Ti8CoPd3 [P4/mmm]
functional: DFT-PBEsol
magnetic moment: 0.03 Bohr magnetons per atom

antiperovskite Co4N, 4 GPa
functional: DFT-PBEsol
magnetic moment: 1.22 Bohr magnetons per atom

Au6Mn5 [Immm]
functional: DFT (r2SCAN)
magnetic moment: 0.39 Bohr magnetons per atom

CrSn2 [P6_222], biaxially strained by +1.5% in the (0001) plane, cell otherwise fixed
functional: DFT-PBEsol
magnetic moment: 0.85 Bohr magnetons per atom

Hf3Mn4Al [R-3m]
functional: LAK
magnetic moment: 1.33 Bohr magnetons per atom

FePtPdNi [P2/m]
functional: DFT-PBEsol
magnetic moment: 1.08 Bohr magnetons per atom

MgAg2MnO4 [P2/m]
functional: N12
magnetic moment: 0.38 Bohr magnetons per atom

Ca2MnSbO6 [C2/m], +2.4% shear strain between [001] and [010]
functional: DFT (r2SCAN)
remark: not the ground state
magnetic moment: 0.40 Bohr magnetons per atom

MnFe3Ni12 [P4/mmm], uniaxial strain ε = +1% along [110]
functional: DFT-PBEsol
magnetic moment: 1.21 Bohr magnetons per atom

FeRhAu [P4/nmm]
functional: DFT-PBEsol
magnetic moment: 0.97 Bohr magnetons per atom

Co2PtNi9 [P4/mmm]
functional: LDA (VWN)
magnetic moment: 0.77 Bohr magnetons per atom

Ag3Co5 [Pmm2]
functional: mTASK
magnetic moment: 1.24 Bohr magnetons per atom

Ta2Ag9Ni [P4/mmm]
functional: r²SCAN+rVV10
magnetic moment: 0.36 Bohr magnetons per atom

MnFePt6Ni [Fmm2]
functional: hybrid DFT (HSE06)
magnetic moment: 1.18 Bohr magnetons per atom

Fe6PtNi [P4/mmm], P4/mmm configuration, 67% heteroatomic pairs
functional: DFT (r2SCAN)
magnetic moment: 2.31 Bohr magnetons per atom

Cd2CrAl3O8 [R-3m], +2.25% shear deformation between [11-20] and [0001]
functional: hybrid DFT (HSE06)
magnetic moment: 0.21 Bohr magnetons per atom